DFT results

Ni2PtB in Cmcm by r²SCAN -> phonon-limited resistivity at 300 K along the best direction in r2SCAN 10.60 μΩ cm, ratio of the highest to the lowest resistivity by direction in r2SCAN 1.66, phonon-limited resistivity at 77 K by Ziman's formula in r2SCAN 1.93 μΩ cm, rise of the phonon-limited resistivity with temperature at 300 K in r2SCAN 0.381 % per K, Drude lifetime of the electrons at 300 K in r2SCAN 19.1 fs, plasma energy in r2SCAN 4.47 eV
LaCoSi3 in I4mm by r²SCAN -> phonon-limited resistivity at 300 K along the best direction in r2SCAN 26.04 μΩ cm
Cu2Se3 in Pmma by r²SCAN -> phonon-limited resistivity at 300 K along the best direction in r2SCAN 53.09 μΩ cm
Sc3CO2 in Immm by r²SCAN -> phonon-limited resistivity at 300 K along the best direction in r2SCAN 11.27 μΩ cm
HfTiN2 in P4/mmm by r²SCAN -> phonon-limited resistivity at 300 K along the best direction in r2SCAN 20.17 μΩ cm
Zr5Si2As2 in Cmce by r²SCAN -> phonon-limited resistivity at 300 K along the best direction in r2SCAN 44.02 μΩ cm
Y3ZrN4 in C2/m by r²SCAN -> phonon-limited resistivity at 300 K along the best direction in r2SCAN 17.01 μΩ cm, ratio of the highest to the lowest resistivity by direction in r2SCAN 1.06, phonon-limited resistivity at 77 K by Ziman's formula in r2SCAN 0.93 μΩ cm, rise of the phonon-limited resistivity with temperature at 300 K in r2SCAN 0.476 % per K, Drude lifetime of the electrons at 300 K in r2SCAN 13.7 fs, plasma energy in r2SCAN 4.53 eV
neodymium diantimonide in Cmce by r²SCAN -> phonon-limited resistivity at 300 K along the best direction in r2SCAN 23.52 μΩ cm
Ca2Pt2In in C2/c by r²SCAN -> phonon-limited resistivity at 300 K along the best direction in r2SCAN 18.93 μΩ cm
orthorhombic Y3Ge5 by r²SCAN -> phonon-limited resistivity at 300 K along the best direction in r2SCAN 67.49 μΩ cm, ratio of the highest to the lowest resistivity by direction in r2SCAN 4.22, phonon-limited resistivity at 77 K by Ziman's formula in r2SCAN 23.47 μΩ cm, rise of the phonon-limited resistivity with temperature at 300 K in r2SCAN 0.351 % per K, Drude lifetime of the electrons at 300 K in r2SCAN 5.7 fs, plasma energy in r2SCAN 2.65 eV
Hf3GeC2 in P63/mmc by r²SCAN -> phonon-limited resistivity at 300 K along the best direction in r2SCAN 16.70 μΩ cm, ratio of the highest to the lowest resistivity by direction in r2SCAN 1.37, phonon-limited resistivity at 77 K by Ziman's formula in r2SCAN 2.99 μΩ cm, rise of the phonon-limited resistivity with temperature at 300 K in r2SCAN 0.384 % per K, Drude lifetime of the electrons at 300 K in r2SCAN 11.2 fs, plasma energy in r2SCAN 4.88 eV
ScHf6N8 in Fm-3m by r²SCAN -> phonon-limited resistivity at 300 K along the best direction in r2SCAN 16.48 μΩ cm
Hf2Zr2C3 in C2/c by r²SCAN -> phonon-limited resistivity at 300 K along the best direction in r2SCAN 17.92 μΩ cm, ratio of the highest to the lowest resistivity by direction in r2SCAN 1.49, phonon-limited resistivity at 77 K by Ziman's formula in r2SCAN 1.89 μΩ cm, rise of the phonon-limited resistivity with temperature at 300 K in r2SCAN 0.469 % per K, Drude lifetime of the electrons at 300 K in r2SCAN 20.9 fs, plasma energy in r2SCAN 3.24 eV
CsCl-type ScIr by r²SCAN -> phonon-limited resistivity at 300 K along the best direction in r2SCAN 3.07 μΩ cm
η2-CuAl in C2/m by r²SCAN -> phonon-limited resistivity at 300 K along the best direction in r2SCAN 4.06 μΩ cm, ratio of the highest to the lowest resistivity by direction in r2SCAN 1.54, phonon-limited resistivity at 77 K by Ziman's formula in r2SCAN 0.56 μΩ cm, rise of the phonon-limited resistivity with temperature at 300 K in r2SCAN 0.386 % per K, Drude lifetime of the electrons at 300 K in r2SCAN 22.1 fs, plasma energy in r2SCAN 6.81 eV
Ba3Hg4Pb7 in C2/m by r²SCAN -> phonon-limited resistivity at 300 K along the best direction in r2SCAN 132.16 μΩ cm
NbVC in P3m1 by r²SCAN -> phonon-limited resistivity at 300 K along the best direction in r2SCAN 25.20 μΩ cm
Nb3Te2 in I4/mmm by r²SCAN -> phonon-limited resistivity at 300 K along the best direction in r2SCAN 24.40 μΩ cm, ratio of the highest to the lowest resistivity by direction in r2SCAN 15.83, phonon-limited resistivity at 77 K by Ziman's formula in r2SCAN 5.85 μΩ cm, rise of the phonon-limited resistivity with temperature at 300 K in r2SCAN 0.358 % per K, Drude lifetime of the electrons at 300 K in r2SCAN 8.2 fs, plasma energy in r2SCAN 4.10 eV
Nb2S in P4/nmm by r²SCAN -> phonon-limited resistivity at 300 K along the best direction in r2SCAN 48.40 μΩ cm, ratio of the highest to the lowest resistivity by direction in r2SCAN 4.02, phonon-limited resistivity at 77 K by Ziman's formula in r2SCAN 9.75 μΩ cm, rise of the phonon-limited resistivity with temperature at 300 K in r2SCAN 0.368 % per K, Drude lifetime of the electrons at 300 K in r2SCAN 5.8 fs, plasma energy in r2SCAN 3.62 eV
YRh3C in Pm-3m by r²SCAN -> phonon-limited resistivity at 300 K along the best direction in r2SCAN 25.03 μΩ cm
Hf4ZnN2 in Cmcm by r²SCAN -> phonon-limited resistivity at 300 K along the best direction in r2SCAN 18.12 μΩ cm
Th2Cu7Al3 in P2/m by r²SCAN -> phonon-limited resistivity at 300 K along the best direction in r2SCAN 22.29 μΩ cm
Y5GeS4 in I4/m by r²SCAN -> phonon-limited resistivity at 300 K along the best direction in r2SCAN 21.10 μΩ cm
TiNb4Mo3 in Pmmm by r²SCAN -> phonon-limited resistivity at 300 K along the best direction in r2SCAN 14.19 μΩ cm, ratio of the highest to the lowest resistivity by direction in r2SCAN 1.90, phonon-limited resistivity at 77 K by Ziman's formula in r2SCAN 2.64 μΩ cm, rise of the phonon-limited resistivity with temperature at 300 K in r2SCAN 0.368 % per K, Drude lifetime of the electrons at 300 K in r2SCAN 7.2 fs, plasma energy in r2SCAN 5.99 eV